Computed values

When CCH2CHC adsorbed on Rh(211) precovered with 5.6 O per nm² (1.07 nm² cell) is calculated with rev-vdW-DF2 (remark: the layer rearranges into a higher form than its reference, and a lower one may exist; the search may have missed a lower arrangement of the layer), the Bader net charge Q_ads is -0.43 e, the change in surface work function after adsorption is -0.44 eV and the upper end of the adsorbate's harmonic vibrational spectrum is 3011 cm-1.

When Ta(CH₃)₃Cl₂(ads) on TaSi₂(101̄2) with Si termination and a precoverage of 11.8 Si/nm² (1.53 nm² cell) is calculated with rev-vdW-DF2, the Bader net charge Q_ads is -0.18 e, the change in surface work function after adsorption is 0.03 eV and the upper end of the adsorbate's harmonic vibrational spectrum is 3026 cm-1.

When AlH(CH₃)₂ adsorbed on the N(CH₃)₂-precovered Al-terminated Al₃Ta(110) surface (3.6 N(CH₃)₂/nm²) (1.4 nm² cell) is calculated with rev-vdW-DF2, the Bader net charge Q_ads is -0.96 e, the change in surface work function after adsorption is 0.09 eV and the upper end of the adsorbate's harmonic vibrational spectrum is 3021 cm-1.

We ran rev-vdW-DF2 on CF3C(O)CO adsorbed on Ir(100) and found that its Bader net charge Q_ads is -0.75 e, its Δφ on adsorption at 1.19 nm² per adsorbate is 0.46 eV and its upper end of the adsorbate's harmonic vibrational spectrum is 1697 cm-1.